RuCu (P3m1, no. 156) was studied in r2SCAN+rVV10, where its computed E_gap equals 0.00 eV.
In4C2Ge (R3m, no. 160) (at 2 GPa) was studied in rev-vdW-DF2, where its lattice parameter a equals 3.535 Å, its unit-cell edge length c equals 38.84 Å, its theoretical density equals 6.589 g cm⁻³, its average nearest-neighbor distance equals 2.418 Å, its shortest C–neighbor distance in the first coordination shell equals 2.142 Å and its longest C–neighbour distance in the first coordination sphere equals 2.383 Å.
Cd2Zn4S3Te3 (Cm) (+3% biaxial strain in the (001) plane) was studied in r²SCAN, where its average electron effective mass equals 0.13 m_e.
perovskite MgGeO3 (Pnma) (+1.5% uniaxial strain along [001]) was studied in GGA-PBEsol, where its strain energy per atom equals 1.732 meV per atom and its applied uniaxial stress (σ > 0 for tension) equals 4.323 GPa.
Within MACE-MPA-0+D3(BJ) (machine-learned potential), Sc4AlN5 (R-3m) (+2% biaxial strain in the (0001) plane) is found to have a strain energy per atom of 13.60 meV per atom and an average in-plane stress (tensile positive) of 9.844 GPa.
K3Cl2Br (P-3m1, no. 164) (-2% biaxial strain in the (0001) plane) was studied in GGA-PBE, where its volume per atom equals 30.0 A^3/atom.
Within PET-OMat-S (machine-learned potential), Zr3Ag3Cd2 (Pmm2, no. 25) is found to have a volume per atom of 20.7 A^3/atom.
ScB7N8 (Cm) was studied in GFN1-xTB (tight binding), where its volume per atom equals 9.1 A^3/atom.
CdSSe4 (Pmn21) (+0.8% uniaxial strain along [100]) was studied in PBE+D3(BJ), where its volume per atom equals 31.1 A^3/atom.
Within PET-OMat-S (machine-learned potential), Li2Be2CTe (P4mm, no. 99) (at 5 GPa) is found to have a volume per atom of 12.0 A^3/atom.
Within GGA-PBE, ZrTiC2 (P4/mmm, no. 123) is found to have an in-plane ρ0 × λ (⊥ c) of 27.98 10⁻¹⁶ Ω m² and a ρ0λ along c of 25.61 10⁻¹⁶ Ω m².
Within PBE+SOC, InAs (Immm, no. 71) is found to have an average DOS within approximately ±0.4 eV of the Fermi level of 0.501 states/eV per atom.